Computed values

compound & space group & case & expt. & theory & result \\
\hline
cubic Li$_{4}$Mg$_{3}$HgAs$_{4}$ & P-43m & - & - & PBEsol, at 300 K with vibrations & PBEsol volume at 300 K including vibrational effects 20.01 A^3/atom \\
tetragonal SrHf$_{4}$O$_{9}$ & I-4 & - & - & r2SCAN & atomic volume 12.2 A^3/atom \\
orthorhombic MnCuP & Pnma & - & - & HSE06 & E$_{form}$ -0.43 eV atom⁻¹ \\
tetragonal CsRbS & P4/nmm & - & - & r2SCAN & calculated band-gap energy 2.59 eV \\
tetragonal Ba$_{4}$P$_{2}$S & I-42d & - & - & HSE06 & calculated band-gap energy 1.90 eV \\
orthorhombic K$_{2}$MgCdBr$_{6}$ & Pmn2$_{1}$ & - & - & the Bethe-Salpeter equation (on r²SCAN's bands) & E$_{b}$^BSE (lowest singlet exciton) 0.782 eV; first bright exciton energy above S$_{1}$ 0.000 meV; E(first non-dark singlet) − E(S$_{1}$) 0.000 meV; total oscillator strength f$_{tot}$ of the first bright exciton 0.31 per nm³; oscillator strength of the first bright exciton along its strongest polarization direction 0.9 per nm³; energy of the lowest singlet exciton relative to the lowest triplet 289.5 meV \\
PbFCl-type zirconium oxysulfide & - & - & ZrOS (phase not stated): density = 4.87 g/cm³ & PBE & theoretical density 5.55 g/cm3; cohesive energy E$_{c}$ 6.60 eV atom⁻¹ \\
monoclinic niobium oxynitride & P2$_{1}$/c & - & - & HSE06 & atomic volume 12.9 A^3/atom \\
trigonal KLiSiF$_{6}$ & P312 & - & - & r²SCANh & magnetization M 0.00 μB/atom \\
tetragonal KLaCo$_{4}$P$_{4}$ & P4/mmm & no spin & - & r2SCAN & atomic volume 16.7 A^3/atom \\
tetragonal MnRu$_{4}$Si$_{3}$ & P4/mmm & - & - & PBE & atomic volume 12.8 A^3/atom \\
monoclinic PO$_{2}$ & Cm & - & - & r²SCAN+rVV10 & E$_{form}$ -1.98 eV atom⁻¹ \\
orthorhombic K$_{2}$P$_{4}$O$_{11}$ & Pba2 & - & - & r2SCAN & magnetization M 0.00 μB/atom \\
Ba2NiUO6 & Fm-3m & - & - & HSE06 & magnetization M 0.00 μB/atom \\
LaMgBeH7 & P1 & - & - & r2SCAN & atomic volume 9.7 A^3/atom \\
B2 VMn & - & - & - & r2SCAN & theoretical density 6.68 g/cm3; cohesive energy E$_{c}$ 4.17 eV atom⁻¹; DOS at E$_{F}$ 0.62 per eV per atom \\
rhombohedral LiScS$_{2}$ & R-3m & - & - & PBEsol, quasi-harmonic to first order & PBEsol coefficient of linear thermal expansion (CLTE) at 300 K, averaged over the three axes 20.0 10⁻⁶/K; PBEsol Grüneisen parameter γ at 300 K 1.56; α$_{a}$ at 300 K (PBEsol) 15.6 10⁻⁶/K; PBEsol thermal expansion coefficient of lattice parameter b at T = 300 K 15.6 10⁻⁶/K; PBEsol thermal expansion coefficient of lattice parameter c at T = 300 K 28.6 10⁻⁶/K \\
rhombohedral Sc$_{4}$Hf$_{3}$O$_{12}$ & R3 & - & - & HSE06 & calculated band-gap energy 6.00 eV \\
ScAuGe & P63mc & - & - & r2SCAN & bulk modulus B$_{0}$ 112 GPa \\
NaC4 & P-3m1 & - & - & r²SCAN+rVV10 & theoretical density 1.43 g/cm3; E$_{hull}$ (compound itself excluded from the hull) 43 meV per atom; cohesive energy E$_{c}$ 6.35 eV atom⁻¹; DOS at E$_{F}$ 0.22 per eV per atom \\
rhombohedral Li$_{3}$Sc$_{2}$S$_{4}$Cl & R-3m & - & - & r2SCAN & theoretical density 2.57 g/cm3; E$_{hull}$ (compound itself excluded from the hull) 1 meV per atom; cohesive energy E$_{c}$ 4.62 eV atom⁻¹ \\
Y4BiO4Br & Cmme & - & - & r2SCAN & calculated band-gap energy 1.60 eV \\
monoclinic IrTeI & C2/m & - & - & r²SCAN+D4 & atomic volume 28.3 A^3/atom \\
Mg2MnO3 & P-3m1 & - & - & r²SCAN+U & theoretical density 4.25 g/cm3; E$_{hull}$ (compound itself excluded from the hull) 15 meV per atom \\